Computed values

Compound & Symmetry & System & Method & Remark & Result \\
\hline
Al4As3Sb & R3m & at 2 GPa & GFN1-xTB (tight binding) & - & mean atomic volume 22 Å^3/atom \\
cubic zirconium(IV) selenide (ZrSe2) & Fm-3m & - & DFT-LDA & doubtful: it includes the strain energy of another functional's geometry & E_form -1.1 eV atom⁻¹ \\